rock-salt GeSe in Fm-3m | DFT-PBEsol | G<sub>Hill</sub>: 49.43 GPa | Young's modulus (Voigt–Reuss–Hill average): 118.9 GPa | c<sub>11</sub>: 187.4 GPa | c<sub>12</sub>: 6.23 GPa | c<sub>44</sub>: 32.16 GPa
SnTiPb<sub>2</sub>O<sub>6</sub> in P4/mmm | DFT-HSE06 | computed E<sub>g</sub>: 3.02 eV
Be<sub>2</sub>MgAs<sub>2</sub> in P-3m1 | SCAN (remark: without LO-TO splitting) | highest optical phonon frequency at Γ: 478 1/cm
SnAu<sub>5</sub> in R32, biaxial ε<sub>∥</sub> = +1.6%, (10-10) plane | MACE-MPA-0 (machine-learned potential) | E<sub>strained</sub> − E<sub>unstrained</sub>: 1.712 meV per atom | mean in-plane stress (negative in compression): 0.974 GPa
Sc<sub>2</sub>YN<sub>3</sub> in I4/mmm | PW91 | bulk modulus B<sub>0</sub>: 174 GPa
TiSi in Cmmm | DFT-PBE | longest Ti–X distance (X = first-shell neighbor): 2.843 Å
VTaO<sub>4</sub> in P2<sub>1</sub>/c | LAK (remark: doubtful: it includes the strain energy of another functional's geometry) | enthalpy of formation: -3.07 eV per atom
In<sub>2</sub>SeS, nanosheet, both in-plane lattice constants changed by -1.5% | HSE06@PBE (remark: doubtful) | IP: 6.78 eV
GeSi<sub>5</sub>N<sub>8</sub> in I-4, biaxial ε<sub>∥</sub> = +1.5%, (100) plane | r2SCAN+D3(BJ)-ATM | effective mass of electrons: 0.80 m_e
InScN<sub>2</sub> in C2/m, biaxial ε<sub>∥</sub> = -0.75%, (001) plane | PET-MAD-S 1.6 (machine-learned potential) | E<sub>strained</sub> − E<sub>unstrained</sub>: 1.590 meV per atom | mean in-plane stress (negative in compression): -2.902 GPa
YTaBr2Cl6 in P1, +0.5% uniaxial strain along [001] | HSE06@PBE | computed E<sub>g</sub>^dir: 3.090 eV
Co<sub>2</sub>Mn<sub>2</sub>N in Cmmm | DFT-r2SCAN (remark: doubtful: it includes the strain energy of another functional's geometry) | enthalpy of formation: -0.21 eV per atom